Calculated properties

r²SCAN+U predicts that FeTi2(PO4)3 (R-3c) has a VB effective density of states at 300 K of 5.3e+20 per cm³, an energy offset ΔE to the next same-spin valence band of 0.00 eV and an energy distance to the opposite-spin VBM of 1.65 eV.
r²SCAN+U predicts that Mn3O2F4 (C2) has a VB effective density of states at 300 K of 1.6e+20 per cm³, an energy offset ΔE to the next same-spin valence band of 0.30 eV and an energy distance to the opposite-spin VBM of 1.92 eV.